First-principles data

Compound; Case; Theory; Remark; ε(+2/+1) − E_VBM, SnO [eV]; ε(+1/0) − E_VBM, SnO [eV]
an O vacancy near the interface of amorphous Al2O3 on SnO(001); 2.7 Å into the SnO from interface 1; HSE06+D3(BJ); "one site in one model; one charge is only metastable; includes a wider rearrangement of the stack; an unsure charge correction; this method missed its lab check"; 1.15; 1.78